{"formula": "BH2 adsorbed on F-precovered Mo(321) with 10.8 F atoms per nm²", "case": "A = 1.11 nm²", "xc": "rev-vdW-DF2", "net Bader charge on the adsorbate [e]": -0.63, "work function change on adsorption [eV]": 0.35, "highest harmonic wavenumber of the adsorbate [cm-1]": 2505}
{"formula": "CF2 adsorbed on Ir(100)", "xc": "rev-vdW-DF2", "net Bader charge on the adsorbate [e]": -0.30, "work function change on adsorption (one adsorbate per 1.19 nm²) [eV]": 0.13, "highest harmonic wavenumber of the adsorbate [cm-1]": 1016}
{"formula": "CF2 on copper (100) covered by half a monolayer of Cl in fourfold hollow sites (c(2×2) overlayer)", "case": "intact molecule, surface coverage 0.99 nm^-2", "xc": "r2SCAN+rVV10", "remark": "a bond of the surface opens", "net Bader charge on the adsorbate [e]": -0.19, "work function change on adsorption [eV]": 0.15}
{"formula": "CoCp2 adsorbed on bare bixbyite Y2O3(111)", "case": "intact molecule, surface coverage 0.52 nm^-2", "xc": "r2SCAN+rVV10", "remark": "partly dissociated, with a bond stretched by over 18%", "net Bader charge on the adsorbate [e]": -0.17, "vacuum level shift on adsorption [eV]": -0.12, "magnitude of the adsorbate's Hirshfeld spin moment [μB]": 0.97}
{"formula": "Rh(CH2CHCH2)(CO)2 adsorbed on Rh(211) already carrying 7.5 NH adsorbates per square nanometre", "case": "A = 1.07 nm²", "xc": "rev-vdW-DF2", "remark": "the layer rearranges into a higher form than its reference, and a lower one may exist", "net Bader charge on the adsorbate [e]": -0.52, "work function change on adsorption [eV]": 0.54, "highest harmonic wavenumber of the adsorbate [cm-1]": 3038}
{"formula": "Al(N(CH3)2)2 adsorbed on Al-terminated D023-ZrAl3(110)", "xc": "rev-vdW-DF2", "net Bader charge on the adsorbate [e]": -0.74, "work function change on adsorption (one adsorbate per 1.47 nm²) [eV]": -0.81, "highest harmonic wavenumber of the adsorbate [cm-1]": 2981}
{"formula": "Ti(N(CH3)2)4 adsorbed on Si-terminated C54-TiSi2(111) precovered with 7.7 CH3 per nm²", "case": "A = 1.82 nm²", "xc": "rev-vdW-DF2", "remark": "the surface itself rearranges", "net Bader charge on the adsorbate [e]": 0.00, "work function change on adsorption [eV]": -0.05, "highest harmonic wavenumber of the adsorbate [cm-1]": 3009}
{"formula": "SiHCl2 adsorbed at Ni/Si-terminated NiSi(111) with 1.9 nm⁻² of pre-adsorbed dmap", "case": "1.54 nm² cell, dmap: 1-dimethylamino-2-propoxide", "xc": "rev-vdW-DF2", "remark": "the layer has a lower arrangement that the search missed", "net Bader charge on the adsorbate [e]": -0.46, "work function change on adsorption [eV]": 0.87, "highest harmonic wavenumber of the adsorbate [cm-1]": 2150}
{"formula": "iPrOH adsorbed on bare monoclinic HfO2(001)", "case": "coverage 0.95 per nm², intact", "xc": "r2SCAN+rVV10", "remark": "the surface is metastable, as it has a lower form; at best metastable, as a reacted form is lower in r2SCAN+rVV10; a bond of the surface opens", "net Bader charge on the adsorbate [e]": 0.02, "vacuum level shift on adsorption [eV]": -0.77}
{"formula": "C2 on Ru/Si-terminated RuSi(110) (CsCl type) with 12.3 Si/nm² precoverage", "case": "A = 0.97 nm²", "xc": "rev-vdW-DF2", "remark": "the surface itself rearranges", "net Bader charge on the adsorbate [e]": -2.55, "work function change on adsorption [eV]": 0.00, "highest harmonic wavenumber of the adsorbate [cm-1]": 1315}
{"formula": "Co(CO) on Al/Co-terminated CoAl(110) with 6.6 preadsorbed Al(CH3) per nm²", "case": "A = 0.91 nm²", "xc": "rev-vdW-DF2", "net Bader charge on the adsorbate [e]": -2.41, "work function change on adsorption [eV]": 0.71, "highest harmonic wavenumber of the adsorbate [cm-1]": 1920}